Simulation summary

| compound | system | method | remark | enthalpy change from the free reactants at 298 K [kJ/mol] |
|---|---|---|---|---|
| reactant complex of the gas-phase oxygen transfer RhCl(CO) + N2O → RhOCl(CO) + N2 | S = 1 | r2SCAN-D4//ωB97X-D3(BJ) | not checked against measurements | -30.1 |
| product complex that precedes separation into AlH(CH3)2 and Si(CH3)(OSiH3)3 in the vapor-phase Al(CH3)3 + SiH(OSiH3)3 reaction | singlet; second reactant: a molecular model of a hydride; surface modeled: silica | r2SCAN-D4//ωB97X-D3(BJ) | not checked against measurements | -89.8 |
| product complex of the gas-phase protolysis Al(N(CH3)2)3 + HCOOH → Al(N(CH3)2)2(HCOO) + HN(CH3)2 | in the singlet electronic state | r2SCAN-D4//ωB97X-D3(BJ) | not checked against measurements | -210.7 |
| an intermediate of the gas-phase ligand exchange Pt(MeCp)(CH3)3 + AlH3 → PtH(CH3)3 + AlH2(MeCp) | singlet, with both the old and the new bonds | PW6B95-D3(BJ)//ωB97X-D3(BJ) | not checked against measurements | -129.5 |